PBEsol run on Au1 Ba1 S3 Sc1 in P21/m (remark: doubtful: the gap is so narrow that the bands may be crossed or inverted) finished: calculated band gap Eg = 0.06 eV
HISS run on Co5 Mn1 Ni4 in Pmmm finished: calculated band gap Eg = 0.00 eV
HISS run on In3 Se4 in R-3m finished: calculated band gap Eg = 0.00 eV [lab value: In3 Se4 (phase not stated): optical gap 0.55 eV (approximate, self-doped n-type)]
HSE06 run on Sn1 Zr2 in I4/mcm finished: calculated band gap Eg = 0.00 eV
HSE06 run on B2 La1 Ru2 in Fddd, (010) slab, t_film = 4.5 Å finished: calculated band gap Eg = 0.00 eV
LDA run on Ir1 P1 Te1 in P213 finished: calculated band gap Eg = 0.83 eV
HSE12s+SOC run on Ba2GaSnAs in P21/m, (100) surface, 15.0 Å film finished: calculated band gap Eg = 0.18 eV
N12 run on Mo1 Ta5 in Cmmm, (010) slab, t_film = 13.8 Å finished: calculated band gap Eg = 0.00 eV
PBEsol run on S1 Zr3 in I-4, (100) slab, t_film = 10.7 Å finished: calculated band gap Eg = 0.00 eV
PBEsol+DMFT run on Mn1 O8 Pt3 in R-3m (remark: not the ground state) finished: calculated band gap Eg = 1.55 eV
HSE06 run on Ca3 In3 Pt2 in P-62m finished: calculated band gap Eg = 0.00 eV
LDA run on Ta2Se3 in P21/m, (110) surface, 8.9 Å film (remark: doubtful: the gap is so narrow that the bands may be crossed or inverted) finished: calculated band gap Eg = 0.09 eV
r2SCAN run on Ga2 Ir1 La1 Pd1 in P4/nmm finished: calculated band gap Eg = 0.00 eV
r2SCAN-L run on Ga1 P1 Sb1 Sr2 in P21/m finished: calculated band gap Eg = 0.00 eV
WC run on Cu5 Ge1 in C2/m finished: calculated band gap Eg = 0.00 eV
PBEsol run on Au1 Br4 Cl2 Cs2 Cu1 in I4/mmm, (100) slab, t_film = 7.5 Å finished: calculated band gap Eg = 1.17 eV
HSE06 run on Al3 Co2 Pt1 Zr3 in P-62m finished: calculated band gap Eg = 0.00 eV
HSE12+SOC run on Pb1 Te4 Y2 in C2/m, (001) slab, t_film = 20.4 Å finished: calculated band gap Eg = 0.95 eV
PBEsol+DMFT run on Mo1 N3 Ta2 in Pmc21, (010) slab, t_film = 8.9 Å finished: calculated band gap Eg = 0.00 eV
r2SCAN run on In1 Y2 Zn1 in P4/mmm, (110) slab, t_film = 5.1 Å finished: calculated band gap Eg = 0.00 eV
GW (G₀W₀@PBEsol) run on ordered WSe0.5Te1.5 in P21/m finished: calculated band gap Eg = 1.07 eV
r2SCAN run on Ba1 In2 Te4 in I422, (100) slab, t_film = 16.9 Å finished: calculated band gap Eg = 1.50 eV
HSE06 run on Rh5 W4 Zn1 in P4/mmm, (110) slab, t_film = 7.8 Å finished: calculated band gap Eg = 0.00 eV
PBEsol run on Al3 Pt2 in P-3m1, (11-20) slab, t_film = 4.2 Å finished: calculated band gap Eg = 0.00 eV
LDA run on Ir1 Rh1 Si1 Zn1 in F-43m, (110) slab, t_film = 6.3 Å finished: calculated band gap Eg = 0.00 eV
r2SCAN run on RhNi4Cu4 in I4/mmm, (001) surface, 5.3 Å film finished: calculated band gap Eg = 0.00 eV
LDA run on K2NbCl2Br4 in C2/m, (001) surface, 17.7 Å film finished: calculated band gap Eg = 0.00 eV
LDA run on Bi1 Cs2 F6 in P-3m1 finished: calculated band gap Eg = 0.00 eV
vdW-DF run on MgPd2Cu, (110) film, about 11 Å thick, with Au for the outermost Cu finished: calculated band gap Eg = 0.00 eV
HSE06@PBE run on ordered In0.25Ga0.25Al0.5P0.5Sb0.5 in Cm, (010) slab, t_film = 4.1 Å finished: calculated band gap Eg = 2.27 eV
HISS+SOC run on Ge1 K1 N1 O1 in Pca21 finished: calculated band gap Eg = 5.39 eV
MS-PBEl run on Hf5 In1 Ru4 in P4/mmm, (101) slab, t_film = 9.4 Å finished: calculated band gap Eg = 0.00 eV